Computed values

cesium scandium uranium selenide CsScUSe$_{5}$ [Cmcm] by r²SCAN+rVV10 → bulk modulus divided by modulus of rigidity 2.05, v$_{l}$ 3.11 km/s, transverse sound velocity 1.69 km/s, average sound speed v$_{avg}$ 1.89 km/s, Debye temperature 184 K, minimum phonon thermal conductivity 0.39 W/(m·K)